Formula & Symmetry & Case & Method & Remark & Result \\
\hline
Ni at the Cu(001)/TiN(001) coincidence interface & - & area per solute 0.83 nm², supercell with 13:9 surface cells, rotation angle 33.7°, in-plane strains in TiN of 1.5% and 1.5% & RPBE & the same calculation in r2SCAN missed its lab check; an idealized interface, with no sites tried inside the TiN & Rice-Wang ΔW_sep per solute, solute retained on the cleaved TiN surface (< 0 embrittling) 1.57 eV \\
α-AlF₃(011̄2) + 1 AlF₃ & - & reaction Al(OiPr)2* + F* + iPrOH(g) → Al(OiPr)3* + HF(g) at the added Al atom (originally bonded to 5 F), 1.92 nm^2 surface supercell & r2SCAN+rVV10 & not checked against measurements & ΔE_uptake of the ligand 0.29 eV \\
Ni(CH₂CHCH₂)₂ adsorbed on the mixed nickel/silicon-terminated (111) face of NiSi already covered with 1.7 CH₂CHCH₂ species per square nanometer & - & cell cross-section 1.16 nm^2 & optB88-vdW//rev-vdW-DF2 & the same calculation in rev-vdW-DF2 missed its lab check on clean surfaces; the layer rearranges into a higher form than its reference, and a lower one may exist & adsorption energy (negative values indicate binding) -2.16 eV \\
fluorine-modified reconstructed m-HfO₂(001), with O replaced by 2 F (11.4 per 100 Å²) & - & recoil ejection of HfF from the surface, one trajectory at a recoil energy of 22.13 eV, collective outward-normal kick to HfF including bridging ligands, 3 Hf-O, 3 Hf-F and 1 F-Hf surface bonds, Hf 1.41 Å below the highest atom, 1.06 nm² cell, 0 K, departing species defined as the kicked atoms and any ligands hanging on them, excluding any that split off & r2SCAN molecular dynamics & may be off, as the trajectory didn't conserve energy well & sum of the atomic-sphere magnetic moments of the departing fragment at 117.57 fs 0.00 μB; sum of the atomic-sphere magnetic moments of the departing fragment at 142.71 fs 0.00 μB; sum of the atomic-sphere magnetic moments of the departing fragment at 169.12 fs 0.00 μB; sum of the atomic-sphere magnetic moments of the departing fragment at 202.34 fs 0.00 μB; sum of the atomic-sphere magnetic moments of the departing fragment at 242 fs 0.00 μB; sum of the atomic-sphere magnetic moments of the departing fragment at 278.97 fs 0.00 μB \\
interstitial H in amorphous In2O3 (in cells of 150 atoms) & - & N = 150 atoms, sample 1 & r2SCAN meta-GGA & a learned potential made the glass; not checked against measurements & average energy across every O site relative to the most stable form found, +1 charge state 0.72 eV; energy standard deviation across all O sites, charge +1 0.36 eV \\
amorphous Ga-Zn mixed oxide with a molar Ga-to-Zn ratio of 2:1 & - & O atom (bonded to 2 Ga and 1 Zn; 2.58 Å from the defect) at an O vacancy (charge +2; the missing O was bonded to 2 Ga and 2 Zn; nearest metals Ga at 2.1 Å, Ga at 2.3 Å, Zn at 2.4 Å, Zn at 2.7 Å and Ga at 3.6 Å) & r2SCAN meta-GGA & not checked against measurements; a learned potential made the glass; without the cell's charged background, about 0.2 eV higher per unit of positive charge; with the core hole its sign may differ & initial-state O 1s core-level shift (CLS) from the mean O binding energy in the defect-free film 0.63 eV; O 1s binding energy shift in the initial-state approximation, relative to the same atom without the defect 0.39 eV \\
4H-SiC & P63mc & B on Si's site next to vanadium (V, which isn't a vacancy) on Si's site, in its lowest form at each charge & r2SCAN meta-GGA & the pair may not be bound; not checked against measurements & lowest eigenvalue of the elastic dipole tensor in charge state -2, with the Fermi level at the VBM (positive for lattice expansion) -1.7 eV; intermediate principal value of the elastic dipole tensor (positive = expansive) for charge state -2, Fermi level at the VBM -1.6 eV; maximum eigenvalue of the elastic dipole tensor Pij for q = -2 and EF = E_VBM (positive = expansive) 2.7 eV \\
amorphous InGaZnO4 & - & O atom (bonded to 2 In and 1 Zn; 3.67 Å from the defect) at an O vacancy with one H 4.0 Å away (charge -1; as H on metal; the missing O was bonded to 1 In, 1 Ga and 1 Zn; the metals nearest to the vacant site are Ga at 1.4 Å, In at 1.7 Å, Zn at 2.2 Å, Zn at 3.3 Å and In at 3.5 Å) & r2SCAN meta-GGA & such values missed their lab check; a learned potential made the glass; metals trap two of the electrons, and in HSE06 such forms are almost never as stable as charge +1 & ¹⁷O C_Q 4.59 MHz; asymmetry parameter of the nuclear quadrupole interaction 0.81 \\
hydrogen-terminated germanium (110) with one Ge-H bond per top-layer atom & - & etch step (*Ge)(*GeH)2GeCl + H2O(g) → (*Ge)(*GeH)GeCl(OH) + *GeH2 (H2O breaking the Ge-Ge chain bond), supercell cross-section 1.36 nm² & transition-state theory on RPBE//r2SCAN+rVV10 & r2SCAN+rVV10 missed its lab check on barriers & log10 of the forward rate per vacant site (s⁻¹) from the gas at a reactant partial pressure of 1 Torr and 25 °C -42.8; log10 of the forward rate per vacant site (s⁻¹) from the gas at a reactant partial pressure of 1 Torr and 250 °C -23.4; log10 of the forward rate per vacant site (s⁻¹) from the gas at a reactant partial pressure of 1 Torr and 600 °C -12.9 \\
adsorbate-free rutile-type SnO₂(110) & - & ordered monolayer of the amine C12H27N (R-NH2 → RNH2*, R = dodecyl), Γ = 3.11 molecules nm⁻², 2/cell & optB88-vdW on rev-vdW-DF2 geometries & not checked against measurements; sensitive to the slab's thickness & reaction energy per molecule relative to the uncoated surface and gas-phase molecules (negative = favorable) -3.15 eV \\
monoclinic ZrO₂ & - & C atom occupying an O lattice site, O site type: 3 × Zr at mean 2.09 Å, spin polarization 1 μB at q = +5 and 0 μB at q = +4, metastable minimum used for q = +5 & DD-r2SCAN & it has rearranged away from the named sites; one charge is never the lowest (negative U); one vibration describes it poorly; the host also self-traps holes; such barriers missed their lab check, and real ones can be far lower & hole capture barrier Eb (classical, CCD, initial charge state q = +4) 0.05 eV; Marcus barrier for valence-band hole capture by the +4 charge state 0.01 eV \\
thermal ALD of NiAl on Al-terminated NiAl(100) from Ni(dmap)2, then Al(CH3)3 & - & doses: 10 Pa for 2 s then 100 Pa for 10 s, with 5 s purges, dmap: 1-dimethylamino-2-propoxide & a mean-field microkinetic model on r2SCAN+rVV10//rev-vdW-DF2 (worse than guessing on published processes) & this model missed its lab check; growth from the precursor alone may be false; the precursor already loosens a ligand as it lands; the model has no sink for the precursor's carbon, so any that stays limits growth; saturation is unsure, as dense layers rebuild the surface; the cycles deposit an excess of the co-reactant's metal, with solid C favoured; the co-reactant alone keeps depositing its own metal & net number of Al atoms deposited per unit area per cycle at 400 °C 67 atoms/nm²; net number of Ni atoms deposited per unit area per cycle at 400 °C 0.00 atoms/nm² \\
Si-I & - & Se at a substitutional site complexed with Sn at a substitutional site, μ_tot(q = +1) = 1 μB, μ_tot(q = 0) = 0 μB & HSE06 hybrid DFT & such values missed their lab check & emission linewidth at 0 K for electron capture by the +1 charge state 0.05 eV; emission FWHM at 0 K for hole capture in charge state 0 0.06 eV \\
wurtzite Zn₀.₆₇Mg₀.₃₃O(0001) capacitor with B-terminated TiB₂(0001) electrodes under short-circuit boundary conditions & - & 8 cation planes thick, ordered alloy with zigzag chains of the rarer cation, AlB2-type TiB2 strained to fit the film, abrupt single-domain model, at the interface that the polarization points away from & r2SCAN+rVV10 & not checked against measurements; the electrode is strained by up to 7.3%; an electrode reconstructed & distance between the film's outermost cation plane and the first electrode plane 2.52 Å; rumpling of the electrode's first atomic plane 0.93 Å; area-normalized Bader charge of the adjacent half-electrode 4.86 e/nm²; mean Bader charge on the outermost oxygen atoms of the film -1.49 e; maximum vertical offset Δz of the film's O from its outermost cations (positive toward the electrode) 0.77 Å \\
amorphous In-Ga mixed oxide with a molar In-to-Ga ratio of 1:5 & - & Ga atom (bonded to 5 O; 2.81 Å from the defect) at interstitial H (charge +1; as a hydroxyl; nearest metals Ga at 2.4 Å, Ga at 2.5 Å, Ga at 2.6 Å, In at 2.8 Å and Ga at 2.8 Å) & r2SCAN meta-GGA & such values missed their lab check; a learned potential made the glass & ⁷¹Ga NMR quadrupolar coupling parameter C_Q -14.2 MHz; asymmetry parameter of the nuclear quadrupole interaction 0.80 \\
Mn₂(C₈H₂₀O₄Sb)₄(s) → Mn₂(C₈H₂₀O₄Sb)₄(g) & - & molecular solid, P1̄, 1 f.u. per primitive cell & PBE0-D4//rev-vdW-DF2 & the same calculation in rev-vdW-DF2 missed its lab check on differences between like compounds & electronic energy change on sublimation (no vibrational terms) 220.2 kJ/mol; latent heat of sublimation at 298 K, estimated by subtracting 2RT from the static energy 215.2 kJ/mol; ΔE_disp (D4 part of the static sublimation energy) 250.6 kJ/mol \\